Computed values

* Ga₂ZnS₄, nanosheet: LDA ionization energy 5.40 eV
* MoWS₂Se₂ [Pm, monoclinic], nanosheet, 1-layer: r2SCAN (remark: doubtful) ionization energy 6.06 eV